With r2SCAN+rVV10, we obtain for monoclinic Bi₃Sb₂ in No. 8 an elastic constant (C11) of 89.2 GPa, an elastic constant (C12) of 25.9 GPa, an elastic constant (C13) of 23.7 GPa, an elastic constant (C22) of 88.5 GPa, an elastic constant (C23) of 24.0 GPa and an elastic constant (C33) of 36.7 GPa. With DFT (r2SCAN), we obtain for CoInTiSe3 in P21/m an elastic constant (C44) of 23.7 GPa, an elastic constant (C55) of 21.4 GPa, an elastic constant (C66) of 14.3 GPa, an elastic constant (C15) of 7.3 GPa, an elastic constant (C25) of -0.3 GPa and an elastic constant (C35) of 21.2 GPa.